With DD-PBE0 on HSE06 geometries, we obtain for an iron-on-gallium substitution next to a hydrogen interstitial in wurtzite GaN (P6$_{3}$mc, No. 186) (charge 0, spin 2, about Cs symmetry, nucleus: Ga with 4 N at 1.93 to 1.95 Å, 3.24 Å from the atom with the most spin, mean of 2 alike) (remark: the isotropic part lacks core polarization) a Fermi contact term for ⁶⁹Ga of 14.4 MHz and a ⁶⁹Ga anisotropic hyperfine parameter b (A∥ = a + 2b) of 1.28 MHz.

With DD-PBE0 on HSE06 geometries, we obtain for an arsenic-on-oxygen substitution in β-Ga$_{2}$O$_{3}$ (charge +2, spin 1/2, on the O site with 3 Ga at a mean 1.91 Å, about C1 symmetry, nucleus: Ga with 5 O at 1.91 to 2.07 Å and 1 As at 2.48 Å, 2.48 Å from the atom with the most spin) (remark: this charge is never the stable one; the isotropic part lacks core polarization) a Fermi contact term for ⁶⁹Ga of 211 MHz and a ⁶⁹Ga anisotropic hyperfine parameter b (A∥ = a + 2b) of 18.7 MHz.

Calculations on a hydrogen interstitial in zinc-blende GaAs (F$\bar{4}$3m, No. 216) (charge 0, spin 1/2, about C3v symmetry, nucleus: Ga with 4 As at 2.44 to 2.46 Å, 5.86 Å from the atom with the most spin, mean of 3 alike) with DD-PBE0 on HSE06 geometries (remark: this charge is never the stable one; the isotropic part lacks core polarization) yield a Fermi contact term for ⁶⁹Ga of 109 MHz and a ⁶⁹Ga anisotropic hyperfine parameter b (A∥ = a + 2b) of 2.76 MHz.

With r2SCAN on HSE06 geometries, we obtain for a magnesium-on-zinc substitution next to a native oxygen interstitial in InGaZnO$_{4}$ (P2/m, No. 10) (Ga and Zn ordered in rows, charge +1, spin 1/2, about Cs symmetry, nucleus: Ga with 5 O at 1.87 to 2.14 Å, 4.49 Å from the atom with the most spin, mean of 2 alike) (remark: the isotropic part lacks core polarization; in a test radical the isotropic part was over 25% off the all-electron value) a Fermi contact term for ⁶⁹Ga of -9.47 MHz and a ⁶⁹Ga anisotropic hyperfine parameter b (A∥ = a + 2b) of 0.57 MHz.

Calculations on a gallium vacancy in zinc-blende GaP (F$\bar{4}$3m, No. 216) (charge 0, spin 3/2, about Td symmetry, nucleus: Ga with 4 P at 2.36 Å, 5.95 Å from the atom with the most spin, mean of 12 alike) with DFT-HSE06 (remark: the isotropic part lacks core polarization) yield a Fermi contact term for ⁶⁹Ga of -0.81 MHz and a ⁶⁹Ga anisotropic hyperfine parameter b (A∥ = a + 2b) of 0.06 MHz.